DFT results

When Ca5Ge2Sb2 (Cmce) is calculated with r2SCAN+rVV10, the average net Bader charge per Ca atom is 1.38 e, the average net Bader charge per Ge atom is -1.49 e and the average net Bader charge per Sb atom is -1.96 e.
When NiIr (P-6m2) is calculated with r2SCAN, the average net Bader charge per Ni atom is 0.30 e and the average net Bader charge per Ir atom is -0.30 e.
We ran r2SCAN on Ba2Mg3GaSn4 (P-4m2) and found that its average net Bader charge per Ba atom is 1.25 e, its average net Bader charge per Mg atom is 1.44 e, its average net Bader charge per Ga atom is -0.18 e and its average net Bader charge per Sn atom is -1.66 e.
When C4H12Mo5N2O16 (C2/c) is calculated with r2SCAN+U+rVV10, the average net Bader charge per N atom is -1.14 e, the average net Bader charge per H atom is 0.24 e, the average net Bader charge per Mo atom is 2.84 e, the average net Bader charge per C atom is 0.30 e and the average net Bader charge per O atom is -1.00 e.
We ran r2SCAN on RhPd (R-3m) and found that its average net Bader charge per Rh atom is 0.05 e and its average net Bader charge per Pd atom is -0.05 e.
When C17H12FNO (P-1) is calculated with r2SCAN+rVV10, the average net Bader charge per C atom is 0.12 e, the average net Bader charge per H atom is 0.11 e, the average net Bader charge per O atom is -1.25 e, the average net Bader charge per N atom is -1.34 e and the average net Bader charge per F atom is -0.70 e.
When SrIrPdGa2 (I-4m2) is calculated with r2SCAN, the average net Bader charge per Sr atom is 1.41 e, the average net Bader charge per Ir atom is -1.06 e, the average net Bader charge per Pd atom is -0.61 e and the average net Bader charge per Ga atom is 0.13 e.
When Sr2CoFeO6 (I4/mmm) is calculated with r2SCAN+U, the average net Bader charge per Sr atom is 1.64 e, the average net Bader charge per Co atom is 1.75 e, the average net Bader charge per Fe atom is 1.96 e and the average net Bader charge per O atom is -1.16 e.
When K3HSe2O8 (C2/c) is calculated with r2SCAN, the average net Bader charge per K atom is 0.89 e, the average net Bader charge per H atom is 0.63 e, the average net Bader charge per Se atom is 2.93 e and the average net Bader charge per O atom is -1.15 e.
We ran r2SCAN on LaPtAg (Cmcm) and found that its average net Bader charge per La atom is 1.58 e, its average net Bader charge per Pt atom is -1.17 e and its average net Bader charge per Ag atom is -0.40 e.
When MoCo2Pt (I-4m2) is calculated with r2SCAN, the average net Bader charge per Mo atom is 0.87 e, the average net Bader charge per Co atom is 0.10 e and the average net Bader charge per Pt atom is -1.06 e.
We ran r2SCAN on Na2Pd3Si (R-3m) and found that its average net Bader charge per Na atom is 0.80 e, its average net Bader charge per Pd atom is -0.64 e and its average net Bader charge per Si atom is 0.32 e.
When Y2CrO6 (I-42m) is calculated with r2SCAN, the average net Bader charge per Y atom is 2.27 e, the average net Bader charge per Cr atom is 2.21 e and the average net Bader charge per O atom is -1.12 e.
We ran r2SCAN+U on Ba4YNp3O12 (C2/m) and found that its average net Bader charge per Ba atom is 1.58 e, its average net Bader charge per Y atom is 2.21 e, its average net Bader charge per Np atom is 2.52 e and its average net Bader charge per O atom is -1.34 e.
We ran r2SCAN on Ca4Ni2RuC5 (C2/m) and found that its average net Bader charge per Ca atom is 1.45 e, its average net Bader charge per Ni atom is -0.22 e, its average net Bader charge per Ru atom is -0.42 e and its average net Bader charge per C atom is -0.98 e.
We ran r2SCAN on SrPd4Si2 (P42/mnm) and found that its average net Bader charge per Sr atom is 1.37 e, its average net Bader charge per Pd atom is -0.53 e and its average net Bader charge per Si atom is 0.37 e.